| Compound | Symmetry | Case | Theory | E_surf [J/m²] |
|---|---|---|---|---|
| HgReCl6 | R-3 | (10-11) surface | r2SCAN+rVV10 | 0.40 |
| L10 PtNi | No. 123 | (101) face | r2SCAN meta-GGA | 1.77 |